Computed values

## Yb3LuO4Cl4 [#6]
r2SCAN+D3(BJ) results
harmonic mean of the directional hole effective masses: 2.042 m_e
energy of mixing ΔE_mix (reference states: YbOCl and LuOCl, both in space group R-3m): -0.125 meV per atom

## Cd3STe2(11-20) [#156], 11.1 Å film
WC results
calculated E_gap: 1.3 eV

## Ca3Pt2Ga4 [#12]
DFT (r2SCAN) results
lattice parameter along the a axis: 10.83 Å
lattice constant b: 4.256 Å
c lattice constant: 8.876 Å

## CaGe2, (11-20) slab, about 10 Å thick
MS-PBEl results
electronic density of states near the Fermi level (within about 0.2 eV): 0.540 states/eV per atom

## VNi [#129]
DFT (PBEsol) results
bulk modulus B: 225 GPa

## Ba2Mg17 [#166], potassium replacing barium (KBa), 1 in 4
hybrid DFT (HSE06) results
electronic density of states near the Fermi level (within about 0.4 eV): 0.452 states/eV per atom

## SrGeF6(11-20) [#166], 7.1 Å film
DFT (r2SCAN) results
E_vac − E_VBM: 9.9 eV

## Rb2YScS4 [P-3m1], (11-20) surface, 5.9 Å film
DFT (LDA) results
remark: doubtful: it includes the strain energy of another functional's geometry
surface energy: 0.8 J/m2

## Na3TeH [Pm-3m], Sb substituting for Te, 1 in 8
DFT (r2SCAN) results
net magnetic moment of the simulation cell (spin only): 1 μ_B

## HfZr3Se6Te2 [#156], bismuth replacing selenium (BiSe) (site 2 of 6), 1 in 18
r2SCAN+D3(BJ) results
electronic density of states near the Fermi level (within about 0.4 eV): 0.238 states/eV per atom

## ordered Hg0.75Zn0.25Se(100) [#121], 15.0 Å film
r2SCAN+SOC results
remark: doubtful: it includes the strain energy of another functional's geometry
surface energy: 0.4 J/m2

## ScAu5(10-10) [#189], 13.0 Å film
DFT (r2SCAN) results
electronic density of states near the Fermi level (within about 0.2 eV): 0.434 states/eV per atom